DFT results

compound, symmetry, system, method, interatomic distance r between Mo and its 4th–6th closest Al atoms [Å], k_stretch(Mo–Al) for the 4th–6th nearest Al [eV/Å²]
wurtzite AlN, P63mc, "interstitial Mo, neutral", DFT (r2SCAN), 2.43, 7.6